Computed values

r2SCAN0 predicts that Ba$_9$Ca$_{17}$ScO$_{27}$ (P3m1) has a calculated energy band gap of 0.00 eV.
r²SCAN predicts that CuGe$_{12}$Si$_{16}$P$_3$ (P1) has a calculated energy band gap of 0.25 eV.
HSEsol gives TeO$_2$ (P2$_1$2$_1$2$_1$) a calculated energy band gap of 4.21 eV. When TeO2 (amorphous) is measured, the optical gap is 3.44 eV.
HSE predicts that Sr2LaGaO5 (Fmmm) has a calculated energy band gap of 4.99 eV.
GW (G0W0 from r2SCAN) predicts that CaAl12O19 (P63/mmc) has a calculated energy band gap of 7.78 eV.
r2SCANh predicts that CaMg$_{15}$C$_8$ (F$\bar{4}$3m) has a calculated energy band gap of 1.68 eV.
HSE gives Sc$_4$TiN$_4$ (R$\bar{3}$m) a calculated energy band gap of 0.00 eV.
HSE gives SnTa$_2$O$_6$ (Pnma) a calculated energy band gap of 2.91 eV.